DFT results

Calculations on RbSb2(100) surface (space group C2/m) (top layer Rb, then Sb, from the bulk band edges) with r2SCAN+rVV10 yield an electron affinity of 2.04 eV.

With HSE, we obtain for GaNa3F6(10-1) surface (space group P21/c) (top layer F, then F, F and Na, from the bulk band edges) an electron affinity of 1.82 eV.

With HSE, we obtain for the (100) surface of Gd2NCl3 (space group Pbcn) (ending in Cl over Gd, from the bulk band edges) an electron affinity of 2.78 eV.

Calculations on TbPS4(112) surface (space group I41/acd) (top layer S, then half a plane of S and S, from the bulk band edges) with HSE (remark: 4f levels left out) yield an electron affinity of 3.98 eV.

With r²SCAN, we obtain for the (11-20) surface of La3CoGaS7 (space group P63) (ending in half a plane of S over half a plane of Co2Ga2S2, half a plane of S, La, 2 S, S, LaS, La, La, LaS, S, 2 S, La and 2 S, from the bulk band edges) an electron affinity of 4.53 eV.

Calculations on InSiSe3(10-12) surface (space group P-31m) (top layer Se, then Se, InSi, Se and Se, from the bulk band edges) with HSE yield an electron affinity of 4.67 eV.

With r2SCAN+U, we obtain for MnMgBaF7(12-1) surface (space group P21/c) (top layer half a plane of F, then half a plane of F and F, from the bulk band edges) an electron affinity of 5.67 eV.

Calculations on stillwellite-type BaBPO5(21-30) surface (top layer O (out of BO2), then BaPO2 (out of Ba2BP2O2), O, half a plane of O, BaP, BO (out of BO2), O, 2 O (out of 3 O), O, BO2, BaBPO2 (out of Ba2BP2O2), O, half a plane of O and BaP, from the bulk band edges) with r²SCAN yield an electron affinity of 0.81 eV.

With HSE, we obtain for AlGaCu2Se4(101) surface (space group I-4) (top layer Se, then Ga, Se and Al, from the bulk band edges) an electron affinity of 4.01 eV.

Calculations on monoclinic double perovskite NbInSr2O6(001) surface (top layer O, then 2 Sr, from the bulk band edges) with HSE yield an electron affinity of -0.07 eV.

With r²SCAN, we obtain for B-type Er2SiO5(001) surface (top layer Er, then O, O, O, Er and 2 O, from the bulk band edges) (remark: 4f levels left out) an electron affinity of 0.67 eV.

Calculations on CuBa2Si2O7(001) surface (space group P-421m) (top layer 2 Ba, then 2 O, from the bulk band edges) with r²SCAN yield an electron affinity of 0.92 eV.

Calculations on Sb2O3(010) surface (space group Pccn) (top layer O, then Sb, from the bulk band edges) with HSE yield an electron affinity of 3.27 eV.

Calculations on Os2Mg4LiH13(10-10) surface (space group P63/mmc) (top layer half a plane of Mg4H6, then 4 H, from the bulk band edges) with HSE yield an electron affinity of 1.08 eV.

With HSE, we obtain for ScY2N3(103) surface (space group Immm) (top layer ScY2N3, then ScY2N3, from the bulk band edges) an electron affinity of 2.70 eV.

With HSE, we obtain for Sr3AsN(100) surface (space group Pnma) (top layer 2 Sr, then As, from the bulk band edges) (remark: The ionisation energy lies outside the usual range, so it may be wrong) an electron affinity of 0.28 eV.

Calculations on the (100) surface of Na5CoO2S (space group P4/mmm) (ending in Na2S over Na3CoO2, from the bulk band edges) with HSE yield an electron affinity of 1.09 eV.

Calculations on Ni2SiO4(111) surface (space group Fd-3m) (top layer half a plane of Ni, then 4 O, from the bulk band edges) with r2SCAN+U yield an electron affinity of 0.94 eV.

With r²SCAN, we obtain for Be2PN3(110) surface (space group Cmc21) (top layer BePN2, then BeN, from the bulk band edges) an electron affinity of 1.47 eV.

With HSE, we obtain for the (112) surface of In2S3 (space group I41/amd) (ending in half a plane of InS2 over InS2 and S, from the bulk band edges) an electron affinity of 5.08 eV.

Calculations on NiCa4O6(11-20) surface (space group R-3c) (top layer 2 Ca, then 2 O, from the bulk band edges) with r2SCAN+U yield an electron affinity of 2.63 eV.

With r²SCAN, we obtain for ScInP2O8(100) surface (space group I-4m2) (top layer 2 O, then ScInP2O4, from the bulk band edges) an electron affinity of 3.54 eV.

Calculations on Sc2Te3(10-2) surface (space group P21/m) (top layer Te, then ScTe, from the bulk band edges) with r2SCAN+rVV10 yield an electron affinity of 4.79 eV.

Calculations on BeAg2SiS4(110) surface (space group I-4) (top layer half a plane of AgBe, then S, from the bulk band edges) with r²SCAN yield an electron affinity of 3.29 eV.

With HSE, we obtain for TaBiO4(100) surface (space group Pnc2) (top layer half a plane of Bi, then O, from the bulk band edges) an electron affinity of 1.19 eV.

With HSE, we obtain for ZrNF(11-1) surface (space group P21/c) (top layer F, then N, from the bulk band edges) an electron affinity of 2.77 eV.

Calculations on InCuSiS4(112) surface (space group I-4) (top layer 2 S, then S, from the bulk band edges) with r²SCAN yield an electron affinity of 4.55 eV.

Calculations on ordered ZrSe0.5S1.5(100) surface (space group C2/m) (top layer Se, then 3 S, from the bulk band edges) with HSE yield an electron affinity of 5.29 eV.

With r2SCAN+rVV10, we obtain for Sr4OCl6(11-20) surface (space group P63mc) (top layer Cl (out of SrCl2), then SrCl (out of SrCl2) and Sr2OCl2, from the bulk band edges) an electron affinity of 1.38 eV.

With HSE, we obtain for cubic perovskite NbAgO3(210) surface (top layer half a plane of AgO, then NbO2, from the bulk band edges) an electron affinity of 4.20 eV.

Calculations on ZnMgSi2As4(101) surface (space group I-4) (top layer half a plane of As, then Zn, from the bulk band edges) with r²SCAN yield an electron affinity of 3.48 eV.

With HSE, we obtain for the (102) surface of MgHg2CdS4 (space group I-42m) (ending in MgHg2CdS4 over MgHg2CdS4, from the bulk band edges) an electron affinity of 4.75 eV.